Simulation summary

bare (110)-oriented tantalum surface, surface Ta atom (bonded to 2 H and 10 Ta, and to Si of the adsorbate; 0.1 Å above the adsorbate-free surface's top heavy atom) beside the adsorbed product of the step SiH3* → SiH2* + H* (earlier: SiH4 dissociates at its bond to H), adsorbate coverage of 0.81 per nm² by RPBE ΔSCF on r2SCAN+rVV10 geometries (remark: its lab check passed, but had no case like this; the product may have lower forms) -> Ta 4f7/2 BE (vs. E_F, one-point calibration to experiment) 22.31 eV, Ta 4f7/2 CLS relative to the substrate component 0.75 eV